We ran r2SCAN on Y2Rh3Cu (R-3m) and found that its rigidity modulus is 49.6 GPa, its Young's modulus is 134 GPa, its Poisson's ratio σ is 0.35, its crystal density is 8.85 g/cm³, its bulk modulus is 148 GPa and its universal anisotropy factor AU is 0.53. We ran r2SCAN+rVV10 on BaLaAgTe₃ (P2₁/m) and found that its rigidity modulus is 18.3 GPa, its Young's modulus is 46.8 GPa, its Poisson's ratio σ is 0.28, its crystal density is 5.96 g/cm³, its bulk modulus is 34.2 GPa and its universal anisotropy factor AU is 0.75. We ran r2SCAN on ScNbNi2Sn2 (R3m) and found that its rigidity modulus is 77.6 GPa, its Young's modulus is 194 GPa, its Poisson's ratio σ is 0.25, its crystal density is 7.48 g/cm³, its bulk modulus is 129 GPa and its universal anisotropy factor AU is 0.04. When Ba₂AgTaO₆ (Fm-3m) is calculated with r2SCAN, the rigidity modulus is 72.0 GPa, the Young's modulus is 184 GPa, the Poisson's ratio σ is 0.28, the crystal density is 7.70 g/cm³, the bulk modulus is 138 GPa and the universal anisotropy factor AU is 0.00. We ran r2SCAN on CoNi₂Ir (P2/m) and found that its rigidity modulus is 121 GPa, its Young's modulus is 312 GPa, its Poisson's ratio σ is 0.29, its crystal density is 13 g/cm³, its bulk modulus is 245 GPa and its universal anisotropy factor AU is 0.74. When CoNi₂ZnN (P4/mmm) is calculated with r2SCAN, the rigidity modulus is 92.2 GPa, the Young's modulus is 241 GPa, the Poisson's ratio σ is 0.31, the crystal density is 8.19 g/cm³, the bulk modulus is 210 GPa and the universal anisotropy factor AU is 0.44. We ran r2SCAN on YWB₃ (P2₁/m) and found that its rigidity modulus is 171 GPa, its Young's modulus is 406 GPa, its Poisson's ratio σ is 0.19, its crystal density is 8.85 g/cm³, its bulk modulus is 218 GPa and its universal anisotropy factor AU is 0.15. We ran r2SCAN on miassite (Rh₁₇S₁₅) and found that its rigidity modulus is 77.5 GPa, its Young's modulus is 202 GPa, its Poisson's ratio σ is 0.31, its crystal density is 7.53 g/cm³, its bulk modulus is 174 GPa and its universal anisotropy factor AU is 0.06.